Calculated properties

According to r²SCAN, the (121) face of Cs2H(NH2) [Pnna] has a semilocal ionisation energy of 2.91 eV and a semilocal electron affinity of 0.03 eV.
According to r²SCAN, YCo3GeB [P6/mmm] has a formation energy of -0.42 eV/atom.
According to r²SCAN, SiPN3 [Cc] has a bulk modulus of 148 GPa.
At the r²SCAN level, the (0001) face of Zr19N20 [R-3m] shows a surface energy of 0.21 J/m2.
According to r²SCAN, RaSc2Os [P4/nmm] has a density of 6.18 g/cm³ and a cohesive energy of 4.69 eV/atom.
According to r²SCAN+rVV10, the (01-15) face of GdCd7Zn8SbTe7Se8 [R3m] (remark: may be polar) has a surface energy of 0.59 J/m2.
At the r²SCAN level, MgAlTaWN4 [Pmn2_1] shows a volume of 9.5 Å³/atom.
According to r²SCAN, the (001) surface of Ba7Hf4Nb2O18N [I4/mmm] has a surface energy of 0.56 J/m2.
According to HSE06+D3, CsZnSi3As5 [P222_1] has a volume of 23.0 Å³/atom.
According to r²SCAN, CaGeWO6 [Pna21] has a density of 6.40 g/cm³, an energy above competing phases of 64 meV/atom and a cohesive energy of 5.90 eV/atom.
At the r²SCAN level, CaPb2O2Br2 [C2/m] shows a volume of 24.8 Å³/atom.
According to r²SCAN+rVV10, the (010) face of double perovskite Sr2CdWO6 [P2_1/c] has a surface energy of 1.21 J/m2.